First-principles data

gaseous IrF2(OH), name: difluoro(hydroxo)iridium by G0W0@ωB97X-D3(BJ)//ωB97X-D3(BJ) (remark: not checked against measurements) → binding energy of occupied level 7 (counted from the highest, with levels of like energy grouped) 12.6 eV, binding energy of occupied level 8 (counted from the highest, with levels of like energy grouped) 13.7 eV, binding energy of occupied level 9 (counted from the highest, with levels of like energy grouped) 14.6 eV, binding energy of occupied level 10 (counted from the highest, with levels of like energy grouped) 14.8 eV, binding energy of occupied level 11 (counted from the highest, with levels of like energy grouped) 15.3 eV, binding energy of occupied level 12 (counted from the highest, with levels of like energy grouped) 15.4 eV
metathesis reaction AlH(C<sub>2</sub>H<sub>5</sub>)<sub>2</sub> + BH<sub>3</sub> → AlH<sub>2</sub>(C<sub>2</sub>H<sub>5</sub>) + BH<sub>2</sub>CH<sub>2</sub>CH<sub>3</sub> in the gas phase by ωB97X-D3(BJ) → Al-H distance (new bond in the first product) 1.59 Å, Al-H Mayer bond order (new bond in the first product) 0.95, Hirshfeld charge on the Al in the first product 0.51 e, B-C distance (new bond in the second product) 1.56 Å, B-C Mayer bond order (new bond in the second product) 1.10, Hirshfeld charge on the B in the second product 0.17 e
aluminum nitride, B–vacancy defect pair (B<sub>Al</sub>–V<sub>N</sub>), q = +3, point group Cs by RPBE at r²SCAN's lattice → mean distance from B to 3 N neighbours (for the defect's B) 1.525 Å
TaP (space group I41md), free-standing 1.14 nm thick (001) film, 8 atomic layers, unlike faces with the top one Ta-terminated, with 9 Cl atoms/nm² adsorbed in an ordered layer on the top face, 300 K, current along the less conductive in-plane <100> axis by RPBE on rescaled r²SCAN geometries (remark: not checked against measurements; for the clean film: functionals differ widely on its moments) → ratio to the clean film's ballistic conductance (along the same crystal direction) 0.574
amorphous InGaZnO4 (cooled at 3 K/ps), O atom (bonded to 2 Ga and 1 Zn; 3.91 Å from the defect) at interstitial H (charge -1; as a hydroxyl; nearest metals Zn at 2.5 Å, In at 2.5 Å, Zn at 2.5 Å, In at 2.6 Å and Zn at 2.6 Å) by r²SCAN (remark: not checked against measurements; a learned potential made the glass; it may ionize in a larger cell; metals trap two of the electrons, and in HSE06 such forms are almost never as stable as charge +1; includes a lasting rearrangement of the glass; without the cell's charged background, about 0.2 eV higher per unit of positive charge; with the core hole its sign may differ) → initial-state O 1s binding-energy shift (relative to its element's mean in the defect-free film) 0.47 eV, initial-state O 1s binding-energy shift (relative to the same atom without the defect) -0.31 eV
single Ru adatom on Cu(111) with 0.25 ML Cr substituted into the top layer by transition-state theory on r²SCAN+rVV10 with PBEsol's prefactor (remark: not checked against measurements; the search for paths was incomplete; the program warned about an electronic state; functionals disagree on its spin; the added element's arrangement is assumed; the prefactor is assumed, and may be tenfold off) → rate per path of exchange with a surface atom (25 °C) 0.35 s⁻¹, rate per path of exchange with a surface atom (100 °C) 120 s⁻¹, rate per path of exchange with a surface atom (250 °C) 99000 s⁻¹, rate per path of exchange with a surface atom (400 °C) 4.1e+06 s⁻¹
h-boron nitride (space group P6<sub>3</sub>/mmc), B–Si defect pair (B<sub>N</sub>–Si<sub>B</sub>), at the measured lattice, charge 0, spin 1/2, about Cs symmetry, nucleus: Si with 2 N at 1.66 Å and 1 B at 1.76 Å, part of the defect, 1.76 Å from the atom with the most spin by r²SCAN on HSE06 geometries (remark: the isotropic part lacks core polarization) → isotropic ²⁹Si hyperfine coupling a -23.4 MHz, axial ²⁹Si hyperfine coupling b (A∥ = a + 2b) -19.4 MHz
mixed H/Br-terminated Ge(111), made from the one-H-per-top-Ge-atom surface by replacing 7.2 H per nm² with Br, removal of one surface atom as GeBr(g), surface unit cell of 1.25 nm² by r²SCAN+rVV10 (remark: not checked against measurements; an upper bound) → removal energy (at the easiest site found, with any ligands taken from the surface) 4.72 eV